| crystal | space group | case | functional | result |
|---|---|---|---|---|
| HfIn2 | Cmmm | (010) surface, 20.2 Å film | r²SCAN | average nearest-neighbor distance 3.017 Å; distance between the top and bottom atomic planes of the slab 18.65 Å; shortest interatomic contact 2.953 Å |
| Sr5MgIn4 | - | (110) film, about 9 Å thick, with Al for the outermost In | PBEsol | average nearest-neighbor distance 3.354 Å; height difference Δz between the highest and lowest atoms 5.848 Å; separation between a replacement atom and the closest atom in the rest of the thin film 3.202 Å |
| AgZrHfMg | - | (110) thin film, about 9 Å thick, with Zn for the outermost Ag | PBEsol | average nearest-neighbor distance 2.855 Å; height difference Δz between the highest and lowest atoms 6.757 Å; separation between a replacement atom and the closest atom in the rest of the thin film 2.785 Å |
| Ti5Sb3 | I4/mcm | (101) surface, 7.2 Å film | r²SCAN | average nearest-neighbor distance 2.745 Å; distance between the top and bottom atomic planes of the slab 5.717 Å; shortest interatomic contact 2.700 Å |
| Ni₄CoFe(110) slab | Pmm2 | 4.0 Å film | r²SCAN | average nearest-neighbor distance 2.387 Å; distance between the top and bottom atomic planes of the slab 2.076 Å; shortest interatomic contact 2.367 Å |
| In₄BaGe₂(001) slab | P4₂/mnm | 11.2 Å film | r²SCAN | average nearest-neighbor distance 2.965 Å; distance between the top and bottom atomic planes of the slab 9.345 Å; shortest interatomic contact 2.834 Å |
| Ti2MoAl3 | - | (100) film, about 8 Å thick (on the ordered crystal's own axes), with Ga for the outermost Al | PBEsol | average nearest-neighbor distance 2.631 Å; height difference Δz between the highest and lowest atoms 6.143 Å; separation between a replacement atom and the closest atom in the rest of the thin film 2.680 Å |
| CaScTaIr2 | - | (100) film, about 9 Å thick, with Cu for the outermost Ir | PBEsol | average nearest-neighbor distance 2.572 Å; height difference Δz between the highest and lowest atoms 6.552 Å; separation between a replacement atom and the closest atom in the rest of the thin film 2.490 Å |
| BaZnIn3 | I4mm | (100) surface, 4.7 Å film | r²SCAN | average nearest-neighbor distance 2.908 Å; distance between the top and bottom atomic planes of the slab 2.693 Å; shortest interatomic contact 2.727 Å |
| AuK₂Cs₃As₂ | - | (11-20) thin film, about 9 Å thick (on the ordered crystal's own axes), with Cu for the outermost Au | PBEsol | average nearest-neighbor distance 2.967 Å; height difference Δz between the highest and lowest atoms 6.949 Å; separation between a replacement atom and the closest atom in the rest of the thin film 2.332 Å |
| NiIr₃(110) slab | P4/mmm | 5.7 Å film | r²SCAN | average nearest-neighbor distance 2.543 Å; distance between the top and bottom atomic planes of the slab 3.674 Å; shortest interatomic contact 2.494 Å |
| Zr3ZnN | Cmcm | (110) surface, 6.4 Å film | r²SCAN | average nearest-neighbor distance 2.274 Å; distance between the top and bottom atomic planes of the slab 5.221 Å; shortest interatomic contact 2.045 Å |